We ran r²SCAN on rubidium hydrogen sulfide (RbHS) (No. 63) (P = 1.5 GPa) and found that its maximum distance from Rb to its first-shell neighbors is 3.557 Å and its volume change is -9.367 %.
We ran r²SCAN on NaAuSnSe2 (No. 13) and found that its ε(0) is 20.2.
We ran PET-OMAD-S+D3(BJ) (machine-learned potential) on BeZn3Te4 (P3m1) and found that its E_f is -0.28 eV/atom.
We ran r²SCAN on MgHg5Se4Te2 (No. 156) ((0001) plane strained biaxially by -2%) and found that its relative change in the (0001) interplanar spacing is 1.731 %.
We ran HSEsol on Ta2PtPd (No. 65) ((001) plane strained biaxially by +0.5%) (remark: without LO-TO splitting) and found that its ω_max(Γ) is 210 1/cm.
When Zn2GeSiN4 (No. 82) (-3% biaxial (001) strain at constant perpendicular cell length) is calculated with HSE, the calculated smallest direct gap is 4.509 eV.
We ran r2SCAN+rVV10 on MgScCu (No. 107) and found that its V/N is 18.5 Å³ per atom.
When zinc-blende AlP (F-43m) (-0.8% biaxial strain in the (111) plane) is calculated with GGA-PBEsol, the V/N is 20.2 Å³ per atom.